DFT results

Task: estimate the ωB97X-D3(BJ) result for gas-phase CH₃CH₂I activation by IrH(CO)₃ through oxidative addition to yield IrH(C₂H₅)I(CO)₃.
Answer: Hirshfeld charge of the iridium atom in the product 0.09 e